Simulation summary

r2SCAN meta-GGA run on V9S8 [P1, No. 1] finished: electrons per atom (filled shells, V 3d) = 3.9, band centre from the valence band top (filled shells, V 3d) = -2.10 eV, electrons per atom (filled shells, S 3p) = 4.7, band centre from the valence band top (filled shells, S 3p) = -4.68 eV